Relaxed structures from a DFT study of Te on Ge's site at the 90° Shockley partial in Ge (Fd-3m)

They can include metastable forms and reference structures, such as a clean host or a free molecule. Learned potentials proposed many of the starting structures, and made any amorphous part.

The defect in the dipole's cell (Ge575Te), relaxed in r2SCAN:
576
Lattice="19.6782 -19.7375 0.0104 21.9969 19.7375 -0.0297 0 0 16.0607" pbc="T T T"
Ge 20.51 -16.856 0.035
Ge 22.79 -16.022 0.026
Ge 15.737 -13.56 0.028
Ge 22.693 -13.567 0.018
Ge 18.057 -12.736 0.027
Ge 24.97 -12.706 0.01
Ge 11.011 -10.308 0.028
Ge 18.021 -10.269 0.017
Ge 24.932 -10.268 0.002
Ge 13.346 -9.458 0.004
Ge 20.342 -9.451 0.011
Ge 20.37 -6.988 0.007
Ge 29.527 -6.252 -0.004
Ge 15.73 -6.16 0.006
Ge 22.693 -6.164 -0.002
Ge 8.614 -6.147 0.017
Ge 8.531 -3.67 0.007
Ge 15.832 -3.689 0.004
Ge 22.796 -3.702 -0.005
Ge 3.834 -2.878 0.033
Ge 18.203 -2.877 -0.001
Ge 18.52 -0.424 0.005
Ge 38.319 -0.444 0.047
Ge 7.679 2.916 0.002
Ge 21.152 2.873 -0.005
Ge 35.513 2.866 0.029
Ge 14.361 3.023 0.016
Ge 30.619 3.576 0.024
Ge 23.5 3.702 -0.009
Ge 37.835 3.712 0.018
Ge 16.663 3.77 0
Ge 30.652 6.08 0.009
Ge 16.722 6.206 0.001
Ge 23.61 6.164 -0.006
Ge 33.004 6.919 0.007
Ge 19.026 7.014 -0.006
Ge 25.953 6.972 -0.004
Ge 25.984 9.442 -0.002
Ge 19.046 9.464 -0.002
Ge 14.455 10.259 0.012
Ge 21.351 10.285 -0.007
Ge 28.318 10.257 0.011
Ge 14.418 12.692 0.035
Ge 21.317 12.741 -0.004
Ge 28.292 12.735 0.002
Ge 16.702 13.528 -0.007
Ge 23.623 13.564 -0.004
Ge 23.528 16.024 0.001
Ge 18.898 16.833 0.011
Ge 31.794 -3.072 0.057
Ge 3.512 -0.414 0.098
Ge 1.149 0.417 0.056
Ge 7.959 0.448 0.082
Ge 13.925 0.645 0.275
Ge 32.241 -0.732 0.392
Ge 11.608 0.651 1.311
Ge 11.047 3.004 1.845
Ge 12.198 -6.085 1.95
Ge 12.234 -3.579 1.881
Ge 28.777 -0.458 1.928
Te 34.552 -0.487 1.897
Ge 24.338 0.404 1.925
Ge 8.717 7.064 1.937
Ge 19.35 -16.012 2.044
Ge 19.241 -13.554 2.033
Ge 26.126 -13.53 2.002
Ge 14.511 -12.799 2.039
Ge 21.542 -12.732 2.023
Ge 14.503 -10.301 2.021
Ge 21.501 -10.274 2.016
Ge 28.371 -10.253 1.976
Ge 16.842 -9.464 2.028
Ge 30.686 -9.501 1.994
Ge 9.84 -9.442 2.033
Ge 23.803 -9.442 2.012
Ge 30.663 -7.085 1.993
Ge 16.873 -6.984 2.026
Ge 23.824 -6.99 2.007
Ge 9.845 -6.931 2.02
Ge 19.217 -6.169 2.017
Ge 26.132 -6.176 1.993
Ge 5.037 -3.689 2.046
Ge 19.322 -3.701 2.017
Ge 26.219 -3.722 1.992
Ge 35.152 -3.098 2.007
Ge 21.67 -2.874 2.002
Ge 28.53 -2.924 2.01
Ge 14.677 -2.816 1.989
Ge 21.964 -0.418 1.982
Ge 17.49 0.426 2.034
Ge 39.407 0.431 2.047
Ge 4.271 2.885 2.027
Ge 17.72 2.884 2.011
Ge 24.657 2.858 1.984
Ge 27.053 3.64 1.977
Ge 20.04 3.711 2.004
Ge 6.515 3.767 1.988
Ge 13.275 3.902 1.997
Ge 34.171 6.029 2.016
Ge 27.13 6.123 1.99
Ge 20.145 6.169 2.001
Ge 13.3 6.307 2.006
Ge 29.494 6.915 2.032
Ge 15.609 7.041 2.008
Ge 22.466 6.997 1.999
Ge 29.509 9.421 2.016
Ge 15.609 9.469 2.015
Ge 22.5 9.459 2.003
Ge 17.9 10.292 2.004
Ge 24.823 10.28 2.003
Ge 17.863 12.739 2.005
Ge 24.797 12.747 2.007
Ge 20.156 13.556 2.007
Ge 27.118 13.579 2.01
Ge 20.062 16.004 2.014
Ge 22.34 16.85 2.007
Ge 22.045 19.314 2.022
Ge 17.055 -16.845 2.052
Ge 32.949 -6.277 2.075
Ge 32.855 -3.849 2.104
Ge 7.359 -2.827 2.052
Ge 15.177 -0.384 2.084
Ge 4.683 0.434 2.106
Ge 31.719 2.726 2.085
Ge 34.191 3.495 2.062
Ge 7.095 -0.355 2.207
Ge 31.089 0.309 2.312
Ge 11.744 -0.356 3.613
Ge 11.131 -2.765 3.915
Ge 27.655 0.373 3.917
Ge 9.892 3.856 3.866
Ge 9.877 6.279 3.921
Ge 22.799 -16.01 4.045
Ge 15.752 -13.567 4.04
Ge 22.696 -13.559 4.032
Ge 18.066 -12.736 4.039
Ge 24.982 -12.729 4.021
Ge 11.008 -10.308 4.035
Ge 18.029 -10.274 4.03
Ge 24.938 -10.286 4.015
Ge 20.348 -9.454 4.024
Ge 27.229 -9.468 3.993
Ge 13.336 -9.431 4.018
Ge 20.374 -6.994 4.02
Ge 27.225 -7.041 3.999
Ge 13.35 -6.925 3.992
Ge 29.534 -6.309 3.999
Ge 22.691 -6.165 4.013
Ge 8.684 -6.058 4.038
Ge 15.712 -6.13 4.031
Ge 29.551 -3.905 4.002
Ge 22.792 -3.709 4.006
Ge 15.786 -3.648 4.036
Ge 8.672 -3.536 4.032
Ge 3.806 -2.886 4.045
Ge 18.179 -2.862 4.026
Ge 25.111 -2.887 3.995
Ge 25.341 -0.431 3.975
Ge 1.167 0.424 4.045
Ge 20.866 0.419 4.023
Ge 36.106 0.392 4.005
Ge 28.165 2.802 4.02
Ge 14.296 2.911 3.98
Ge 21.164 2.875 4.007
Ge 7.627 3.016 4.022
Ge 16.607 3.716 4.013
Ge 23.513 3.7 3.992
Ge 37.843 3.71 4.025
Ge 16.699 6.17 4.013
Ge 23.622 6.168 4
Ge 33.003 6.917 4.022
Ge 19.007 6.992 4.007
Ge 25.968 6.979 3.995
Ge 12.164 7.076 4.011
Ge 19.035 9.446 4.006
Ge 12.154 9.495 4.013
Ge 26.003 9.459 4.004
Ge 14.466 10.261 4.027
Ge 21.341 10.273 4.012
Ge 28.342 10.292 4.014
Ge 21.309 12.729 4.016
Ge 28.339 12.79 4.011
Ge 16.716 13.557 4.014
Ge 23.612 13.555 4.013
Ge 23.509 16.013 4.017
Ge 18.936 16.856 4.027
Ge 20.522 -16.851 4.053
Ge 36.341 -3.721 4.062
Ge 3.492 -0.421 4.056
Ge 18.496 -0.408 4.081
Ge 38.411 -0.423 4.096
Ge 14.037 0.448 4.064
Ge 35.551 2.816 4.056
Ge 30.617 3.552 4.122
Ge 30.65 6.064 4.068
Ge 14.445 12.689 4.053
Ge 31.781 -3.009 4.162
Ge 8.058 0.628 4.311
Ge 31.261 -0.645 4.645
Ge 10.367 0.641 5.351
Ge 28.936 -0.64 5.717
Ge 10.927 2.984 5.875
Ge 26.128 -13.51 6.043
Ge 14.56 -12.737 6.042
Ge 21.541 -12.736 6.043
Ge 14.529 -10.261 6.024
Ge 21.496 -10.28 6.035
Ge 28.386 -10.257 5.995
Ge 23.798 -9.454 6.022
Ge 30.685 -9.457 6.028
Ge 9.838 -9.447 6.043
Ge 16.862 -9.444 6.034
Ge 16.888 -6.975 6.027
Ge 23.813 -7.007 6.02
Ge 30.678 -7.036 6.03
Ge 9.844 -6.94 6.041
Ge 19.229 -6.165 6.025
Ge 26.118 -6.202 6.007
Ge 12.191 -6.092 6.016
Ge 26.176 -3.765 6.005
Ge 5.02 -3.711 6.042
Ge 19.335 -3.704 6.021
Ge 12.22 -3.588 5.99
Ge 28.478 -3.014 5.983
Ge 21.68 -2.872 6.014
Ge 35.173 -2.888 6.046
Ge 7.322 -2.824 6.03
Ge 21.972 -0.419 6.024
Ge 34.975 -0.417 5.979
Ge 24.302 0.425 5.996
Ge 4.278 2.899 6.043
Ge 17.705 2.877 6.023
Ge 24.633 2.876 6.01
Ge 13.237 3.746 5.997
Ge 20.036 3.704 6.012
Ge 27.008 3.684 6.003
Ge 34.327 3.679 6.048
Ge 34.236 6.149 6.031
Ge 13.27 6.191 6.002
Ge 20.142 6.166 6.014
Ge 27.111 6.154 6.013
Ge 8.736 7.048 5.956
Ge 15.575 6.998 6.019
Ge 22.468 6.986 6.01
Ge 29.468 6.955 6.04
Ge 15.593 9.439 6.031
Ge 22.499 9.448 6.016
Ge 29.499 9.446 6.027
Ge 17.892 10.264 6.012
Ge 24.822 10.266 6.014
Ge 17.867 12.712 6.013
Ge 24.792 12.733 6.017
Ge 20.156 13.555 6.026
Ge 27.11 13.561 6.019
Ge 20.072 16.008 6.036
Ge 22.355 16.853 6.033
Ge 17.051 -16.851 6.071
Ge 19.347 -16.017 6.065
Ge 19.24 -13.559 6.051
Ge 32.978 -6.258 6.07
Ge 32.961 -3.837 6.114
Ge 14.63 -2.813 6.069
Ge 6.814 -0.385 6.141
Ge 4.512 0.431 6.092
Ge 17.318 0.432 6.092
Ge 39.507 0.441 6.073
Ge 32.005 2.8 6.114
Ge 6.527 3.792 6.051
Ge 22.145 19.326 6.069
Ge 14.894 -0.345 6.203
Ge 32.665 0.393 6.348
Ge 10.233 -0.389 7.628
Ge 27.922 0.344 7.805
Ge 10.853 -2.802 7.923
Ge 25.501 -0.431 7.934
Ge 9.894 3.842 7.915
Ge 24.982 -12.69 8.042
Ge 18.023 -10.267 8.048
Ge 24.95 -10.248 8.033
Ge 13.345 -9.453 8.033
Ge 20.344 -9.448 8.042
Ge 27.25 -9.431 8.003
Ge 13.376 -6.965 8.008
Ge 20.37 -6.986 8.038
Ge 27.266 -6.992 8.014
Ge 15.729 -6.157 8.036
Ge 22.694 -6.162 8.028
Ge 29.572 -6.19 8.031
Ge 8.613 -6.145 8.047
Ge 36.327 -3.785 8.017
Ge 8.531 -3.669 8.038
Ge 15.829 -3.688 8.034
Ge 22.795 -3.701 8.025
Ge 29.605 -3.744 8.028
Ge 18.2 -2.876 8.029
Ge 25.125 -2.876 8.008
Ge 18.517 -0.423 8.036
Ge 38.363 -0.426 8.034
Ge 20.849 0.423 8.012
Ge 36.052 0.384 7.986
Ge 28.208 2.81 7.967
Ge 7.678 2.916 8.034
Ge 21.15 2.876 8.024
Ge 14.361 3.022 8.045
Ge 30.625 3.584 8.042
Ge 23.498 3.704 8.019
Ge 16.662 3.77 8.027
Ge 30.652 6.088 8.033
Ge 16.722 6.207 8.027
Ge 23.609 6.166 8.023
Ge 9.868 6.264 7.965
Ge 32.998 6.942 8.028
Ge 12.166 7.038 8.003
Ge 19.025 7.017 8.022
Ge 25.952 6.973 8.024
Ge 25.983 9.443 8.028
Ge 12.159 9.459 8.007
Ge 19.045 9.467 8.026
Ge 14.459 10.257 8.04
Ge 21.353 10.283 8.026
Ge 28.317 10.258 8.038
Ge 21.319 12.738 8.032
Ge 28.291 12.737 8.032
Ge 16.718 13.518 8.015
Ge 23.625 13.562 8.031
Ge 23.532 16.021 8.038
Ge 18.901 16.842 8.032
Ge 20.528 -16.851 8.075
Ge 22.804 -16.012 8.063
Ge 15.742 -13.56 8.058
Ge 22.706 -13.555 8.051
Ge 18.06 -12.733 8.057
Ge 11.007 -10.293 8.056
Ge 31.917 -2.98 8.146
Ge 3.839 -2.879 8.07
Ge 1.205 0.427 8.132
Ge 7.956 0.447 8.117
Ge 35.535 2.823 8.056
Ge 37.837 3.712 8.05
Ge 14.433 12.688 8.068
Ge 3.547 -0.413 8.159
Ge 13.926 0.644 8.305
Ge 32.49 -0.633 8.633
Ge 11.609 0.65 9.34
Ge 34.773 -0.623 9.783
Ge 12.234 -3.576 9.911
Ge 28.774 -0.444 9.938
Ge 11.047 3.002 9.875
Ge 26.13 -13.527 10.034
Ge 14.501 -10.297 10.049
Ge 21.502 -10.274 10.045
Ge 28.376 -10.25 10.007
Ge 30.689 -9.497 10.021
Ge 23.805 -9.439 10.041
Ge 30.678 -7.08 10.021
Ge 23.828 -6.987 10.035
Ge 19.215 -6.169 10.047
Ge 26.137 -6.169 10.021
Ge 12.197 -6.082 9.98
Ge 19.318 -3.701 10.046
Ge 26.225 -3.715 10.016
Ge 35.21 -3.012 10.038
Ge 21.664 -2.872 10.028
Ge 28.536 -2.909 10.04
Ge 14.677 -2.814 10.02
Ge 21.96 -0.417 10.011
Ge 24.332 0.408 9.951
Ge 17.719 2.886 10.041
Ge 24.655 2.86 10.012
Ge 34.171 3.532 10.04
Ge 27.05 3.643 10.003
Ge 20.04 3.713 10.034
Ge 6.52 3.769 10.022
Ge 13.276 3.899 10.026
Ge 27.128 6.125 10.019
Ge 34.16 6.054 10.031
Ge 20.144 6.173 10.032
Ge 13.302 6.304 10.035
Ge 15.611 7.036 10.036
Ge 22.466 6.997 10.031
Ge 8.72 7.067 9.967
Ge 29.507 9.427 10.043
Ge 15.612 9.462 10.043
Ge 22.5 9.458 10.037
Ge 17.902 10.288 10.036
Ge 24.823 10.279 10.035
Ge 17.863 12.732 10.038
Ge 24.798 12.745 10.041
Ge 20.152 13.559 10.039
Ge 27.12 13.577 10.043
Ge 20.052 16.01 10.04
Ge 22.333 16.849 10.041
Ge 17.055 -16.853 10.077
Ge 19.348 -16.013 10.076
Ge 19.239 -13.556 10.062
Ge 14.505 -12.794 10.061
Ge 21.541 -12.731 10.054
Ge 16.839 -9.463 10.056
Ge 9.838 -9.434 10.063
Ge 16.871 -6.982 10.055
Ge 9.844 -6.926 10.051
Ge 32.965 -6.286 10.108
Ge 5.04 -3.692 10.081
Ge 7.362 -2.829 10.087
Ge 15.178 -0.383 10.115
Ge 17.49 0.428 10.065
Ge 39.378 0.42 10.068
Ge 31.704 2.763 10.117
Ge 4.278 2.885 10.064
Ge 29.489 6.923 10.056
Ge 22.03 19.312 10.065
Ge 32.95 -3.866 10.151
Ge 4.702 0.436 10.159
Ge 7.107 -0.356 10.252
Ge 31.072 0.355 10.328
Ge 11.745 -0.356 11.644
Ge 11.132 -2.764 11.947
Ge 27.659 0.373 11.944
Ge 35.753 0.353 11.89
Ge 9.895 3.852 11.897
Ge 24.935 -10.288 12.044
Ge 27.227 -9.47 12.021
Ge 13.334 -9.429 12.047
Ge 20.37 -6.999 12.047
Ge 27.223 -7.044 12.026
Ge 13.35 -6.924 12.023
Ge 29.532 -6.315 12.022
Ge 22.687 -6.168 12.04
Ge 29.552 -3.911 12.022
Ge 22.786 -3.71 12.029
Ge 25.104 -2.885 12.015
Ge 25.342 -0.428 11.997
Ge 38.171 -0.437 12.012
Ge 28.155 2.808 12.049
Ge 35.487 2.826 12.022
Ge 14.297 2.911 12.011
Ge 21.164 2.876 12.037
Ge 16.608 3.716 12.044
Ge 23.514 3.699 12.023
Ge 37.811 3.685 12.039
Ge 16.7 6.17 12.045
Ge 23.622 6.167 12.032
Ge 9.876 6.274 11.95
Ge 32.996 6.925 12.046
Ge 19.007 6.993 12.041
Ge 25.968 6.977 12.027
Ge 12.162 7.07 12.039
Ge 19.033 9.447 12.042
Ge 12.151 9.486 12.04
Ge 26.003 9.457 12.035
Ge 21.339 10.274 12.044
Ge 28.343 10.29 12.046
Ge 21.304 12.732 12.047
Ge 28.341 12.787 12.044
Ge 23.608 13.555 12.046
Ge 23.504 16.012 12.047
Ge 18.89 16.849 12.046
Ge 20.517 -16.853 12.083
Ge 22.796 -16.012 12.077
Ge 15.728 -13.583 12.064
Ge 22.692 -13.562 12.062
Ge 18.048 -12.751 12.065
Ge 24.979 -12.731 12.051
Ge 11.006 -10.303 12.064
Ge 18.019 -10.284 12.058
Ge 20.34 -9.461 12.052
Ge 8.685 -6.059 12.072
Ge 15.711 -6.13 12.061
Ge 36.317 -3.762 12.076
Ge 15.786 -3.647 12.066
Ge 8.674 -3.538 12.066
Ge 3.803 -2.888 12.077
Ge 18.179 -2.861 12.057
Ge 3.477 -0.424 12.094
Ge 18.497 -0.407 12.112
Ge 1.142 0.421 12.083
Ge 14.039 0.448 12.094
Ge 20.868 0.42 12.055
Ge 7.632 3.013 12.055
Ge 30.593 3.584 12.145
Ge 30.64 6.085 12.096
Ge 14.465 10.239 12.057
Ge 14.443 12.657 12.081
Ge 16.708 13.532 12.054
Ge 31.784 -3.017 12.155
Ge 8.071 0.628 12.347
Ge 31.208 -0.657 12.595
Ge 10.374 0.643 13.386
Ge 28.925 -0.661 13.744
Ge 10.932 2.985 13.907
Ge 28.378 -10.267 14.023
Ge 23.804 -7.015 14.047
Ge 26.107 -6.211 14.033
Ge 12.192 -6.093 14.048
Ge 26.154 -3.773 14.025
Ge 12.221 -3.589 14.021
Ge 28.452 -3.035 13.995
Ge 21.682 -2.873 14.043
Ge 34.817 -0.453 13.993
Ge 24.312 0.422 14.028
Ge 39.317 0.408 14.038
Ge 24.633 2.874 14.042
Ge 13.239 3.747 14.029
Ge 20.037 3.702 14.044
Ge 27.007 3.683 14.038
Ge 13.271 6.192 14.033
Ge 20.143 6.165 14.046
Ge 27.111 6.153 14.046
Ge 8.732 7.04 13.984
Ge 22.469 6.985 14.042
Ge 22.499 9.448 14.046
Ge 24.823 10.264 14.046
Ge 24.791 12.732 14.047
Ge 27.11 13.559 14.049
Ge 17.017 -16.86 14.086
Ge 19.324 -16.031 14.086
Ge 19.223 -13.57 14.077
Ge 26.124 -13.515 14.072
Ge 14.552 -12.743 14.071
Ge 21.528 -12.746 14.071
Ge 14.526 -10.264 14.053
Ge 21.487 -10.289 14.063
Ge 9.84 -9.452 14.078
Ge 23.789 -9.463 14.051
Ge 30.678 -9.472 14.054
Ge 16.859 -9.448 14.063
Ge 30.661 -7.055 14.055
Ge 16.888 -6.978 14.056
Ge 9.846 -6.944 14.074
Ge 32.963 -6.287 14.086
Ge 19.229 -6.167 14.054
Ge 32.919 -3.873 14.12
Ge 5.02 -3.713 14.071
Ge 19.336 -3.705 14.05
Ge 35.125 -2.914 14.053
Ge 7.322 -2.825 14.06
Ge 14.632 -2.813 14.1
Ge 21.979 -0.42 14.054
Ge 4.514 0.43 14.116
Ge 17.32 0.432 14.123
Ge 31.966 2.822 14.127
Ge 4.276 2.897 14.072
Ge 17.706 2.877 14.055
Ge 34.301 3.669 14.057
Ge 6.525 3.789 14.08
Ge 34.227 6.144 14.051
Ge 15.576 6.995 14.053
Ge 29.467 6.957 14.078
Ge 15.592 9.434 14.066
Ge 29.499 9.446 14.062
Ge 17.89 10.262 14.052
Ge 17.859 12.709 14.051
Ge 20.144 13.561 14.054
Ge 20.053 16.019 14.054
Ge 22.337 16.852 14.058
Ge 22.024 19.318 14.058
Ge 6.815 -0.386 14.168
Ge 14.894 -0.345 14.234
Ge 32.514 0.399 14.309
Ge 10.236 -0.39 15.66
Ge 27.937 0.335 15.845
Ge 36.014 0.43 15.924
Ge 9.894 3.842 15.946
Ge 27.229 -9.461 16.031
Ge 13.377 -6.968 16.038
Ge 27.229 -7.032 16.043
Ge 29.512 -3.829 16.04
Ge 36.312 -3.759 16.022
Ge 25.127 -2.879 16.039
Ge 10.854 -2.804 15.953
Ge 25.511 -0.435 15.97
Ge 20.854 0.42 16.043
Ge 28.205 2.803 16.002
Ge 9.867 6.264 15.995
Ge 12.165 7.038 16.034
Ge 12.155 9.459 16.037
